r2SCAN meta-GGA gives Sr4HgCdPb2 in P4/mmm a volume per atom of 33.4 A^3/atom.
r²SCAN+rVV10 predicts that LaPdSi3 in I4mm has an enthalpy of formation of -0.74 eV per atom.
r2SCAN meta-GGA gives KSbTeO6 in Imma an enthalpy of formation of -1.50 eV per atom.
r2SCAN meta-GGA predicts that AgTaO2(TeO3) in C2/m has a crystallographic density D_x of 6.92 g/cm³, an E_compound − E_competing phases of 62 meV per atom and an E_coh of 5.16 eV per atom.